First-principles data

Formula & Symmetry & System & Method & Bulk modulus K [GPa] \\
\hline
Pt$_3$ZrO & No. 221 & - & DFT-LDA & 211 \\
AuBi & No. 194 & - & HSE06 hybrid DFT & 84 \\
Sr$_2$In$_6$Ga & No. 164 & in the Sr$_2$In$_6$Sn lattice & HSE06 hybrid DFT & 31 \\
Sc$_2$PtCu$_2$ & No. 139 & - & PET-MAD-S 1.6 (machine-learned potential) & 113 \\
K2TiWN4 & I-4 & - & r2SCAN meta-GGA & 62 \\
Pd7Cu & Fm-3m & - & GFN1-xTB (tight binding) & 140 \\
TiIr$_2$Al$_5$ & No. 139 & - & HSE06 hybrid DFT & 152 \\
Mg$_5$VO$_6$ & No. 12 & - & DFT (PBEsol) & 168 \\